Simulation summary

Calculations on a free-standing 6-cation-layer (0001) slab of hexagonal P-3m1 La<sub>2</sub>O<sub>3</sub> (indexed on a 3.9 × 3.9 × 6.1 Å cell, 2×2 cell, bare, doped with 1 Si for La and 1 N for O per 53 Å² cell, dopants in the middle layers) with r2SCAN+rVV10 (remark: not checked against measurements) yield a minimum Si–N distance of 1.75 Å and a bond-vector change averaged over bonds far from the dopants of 0.15 Å.